Computed values

Tc replacing Ga in monoclinic gallium oxide (+1 charge state, spin-3/2, at the Ga site with 6 O neighbors at an average distance of 2.00 Å, near-Cs symmetry) was studied in HSE06, where its spin population summed over all Ga atoms equals 0.06 electrons, its spin population summed over all O atoms equals 0.51 electrons and its spin population summed over all Tc atoms equals 2.43 electrons.
The Sn_Ga–Zn_Ga center in InGaZnO4 (P2/m, no. 10) (Ga and Zn ordered in rows, charge +1, spin 1/2, about C1 symmetry) was studied in PBEsol on HSE06 geometries, where its spin population summed over all Ga atoms equals -0.01 electrons, its spin population summed over all In atoms equals 0.00 electrons, its spin population summed over all O atoms equals 0.91 electrons, its spin population summed over all Sn atoms equals 0.00 electrons and its spin population summed over all Zn atoms equals 0.10 electrons.
Within r²SCAN on HSE06 geometries, Li on Ga's site next to interstitial Li in wurtzite GaN (P63mc) (charge 0, spin 1/2, about Cs symmetry) is found to have a spin population summed over all Ga atoms of -0.03 electrons, a spin population summed over all Li atoms of 0.02 electrons and a spin population summed over all N atoms of 1.00 electrons.
Mg on Ga's site next to interstitial H in zinc-blende GaP (F-43m) (charge -1, spin 1/2, about Cs symmetry) was studied in DD-PBE0 on HSE06 geometries (remark: this charge is never the stable one), where its spin population summed over all Ga atoms equals 0.37 electrons, its spin population summed over all H atoms equals 0.20 electrons, its spin population summed over all Mg atoms equals 0.03 electrons and its spin population summed over all P atoms equals 0.40 electrons.